r2SCAN meta-GGA run on GdSBr (P21/c) finished: magnetic moment per atom = 0.00 μB/atom
r2SCAN meta-GGA run on Li5SeS2 (P3m1) finished: magnetic moment per atom = 0.00 μB/atom
r2SCAN+rVV10 run on cubic copper(I) telluride finished: magnetic moment per atom = 0.00 μB/atom
r2SCAN meta-GGA run on Be6CN3 (R-3m) finished: magnetic moment per atom = 0.00 μB/atom